Computed values

Calculations on PdFePtNi9 (P4mm) with PBEsol yield a D(E) averaged from about 0.4 eV below to about 0.4 eV above E<sub>F</sub> of 1.264 states/eV per atom, a spin polarization P close to the Fermi level of -61.00 % and a largest local magnetic moment (spin contribution) of 2.899 μB. With PBE+D3(BJ), we obtain for Al<sub>2</sub>B<sub>4</sub>N<sub>5</sub>As (#164) a D(E) averaged from about 0.4 eV below to about 0.4 eV above E<sub>F</sub> of 0.238 states/eV per atom.